ordered Cd0.4Zn0.6S0.6Se0.4 (space group R3m) by GGA-PBEsol -> calculated energy gap 1.15 eV